DFT results

At the r2SCAN+U level, Sr16Mn7ZrMo8O48 (P-1) shows a shear elastic modulus of 63 GPa and an elastic modulus of 165 GPa. According to r2SCAN+rVV10, Sc7SbSe5 (Cmcm) has a D_calc of 5.04 g/cm3, an energy relative to competing phases of 39 meV atom⁻¹, a cohesive energy of 5.13 eV per atom and a density of states at the Fermi level of 0.59 per eV per atom. At the r2SCAN+rVV10 level, Sr2Mg12Ag7 (P-6) shows a Wulff shape elongation of 1.04, a Wulff shape flatness of 1, a relative area of the most exposed facet family in the Wulff construction of 49 %, a Wulff-averaged surface energy of 0.873 J/m2, a formation energy at a particle size of 5 nm of 0.011 eV per atom and a Wulff crystal sphericity of 0.96. At the r2SCAN+rVV10 level, Ba2Mg17 (R-3m) shows a shear elastic modulus of 23 GPa and an elastic modulus of 55 GPa.